crystal	symmetry	system	method	remark	result
Pb4C3Ge	P-4m2	B substituting for C (site 1 of 2), 16.7% B	DFT-PBEsol	doubtful: the average over energy may be far from the value at the Fermi level itself, and can even change the other way	density of states within about 0.4 eV of the Fermi level 0.170 states/eV per atom
orthorhombic La3Pt3In2Ga	No. 38	-	rev-vdW-DF2	-	density of states within about 0.4 eV of the Fermi level 0.639 states/eV per atom
trigonal Hf2Zr4CN5	No. 156	neutral zirconium monovacancy (VZr) (site 4 of 4), simulation box of 36 atoms	DFT-PBEsol	-	density of states within about 0.4 eV of the Fermi level 0.264 states/eV per atom
orthorhombic MoReSn2S8	No. 25	neutral tin-on-sulfur antisite (SnS) (next to 1 Mo and 2 Sn), simulation box of 24 atoms	rev-vdW-DF2	-	density of states within about 0.4 eV of the Fermi level 0.343 states/eV per atom
trigonal TiPtS4	No. 164	substitutional indium on the titanium site (InTi), substitution level 1/4	DFT (LDA)	-	density of states within about 0.4 eV of the Fermi level 0.193 states/eV per atom
1T-NbSe2	No. 164	-	optB88-vdW	-	density of states within about 0.4 eV of the Fermi level 0.566 states/eV per atom
L11 PtAg	-	-	DFT-PBEsol	-	density of states within about 0.4 eV of the Fermi level 0.439 states/eV per atom
tetragonal HgCr2S4	No. 141	substitutional antimony on the mercury site (SbHg), substitution level 1/4	BLYP	doubtful	density of states within about 0.4 eV of the Fermi level 0.179 states/eV per atom; spin polarisation near the Fermi level -29.63 %
trigonal HfWS2Se2	No. 156	neutral selenium monovacancy (VSe) (next to 3 Hf), simulation box of 24 atoms	rVV10	-	density of states within about 0.4 eV of the Fermi level 0.237 states/eV per atom
ScGeSbTe4	R3m	P substituting for Te (next to 3 Sc), 1 in 16	rev-vdW-DF2	-	density of states within about 0.4 eV of the Fermi level 0.128 states/eV per atom
orthorhombic PbSi3Ge2Sn2	No. 42	-	PW91	-	density of states within about 0.4 eV of the Fermi level 0.092 states/eV per atom
hexagonal SrGa2	No. 191	neutral gallium monovacancy (VGa), simulation box of 24 atoms	DFT-PBEsol	-	density of states within about 0.4 eV of the Fermi level 0.466 states/eV per atom